{"formula": "quartz (SiO2)", "sg": "P3_221", "case": "(01-11) facet, outermost layer O, subsurface Si", "xc": "r²SCAN", "lowest empty surface level below the bottom of the conduction band [eV]": 0.37, "mean of the two principal surface stresses (tension positive) [N/m]": 1.3}